Computed values

Li2MnCoAs2 (space group P-4m2), (001) surface, 12.5 Å film | DFT (PBE) (remark: doubtful) | total magnetic moment per atom: 0.2 μB/atom
α-cristobalite GeO2 (space group P41212) | DFT (PBEsol) (remark: doubtful) | c: 7.185 angstrom [experiment: a = 4.99, c = 7.06 Å (α-cristobalite type)]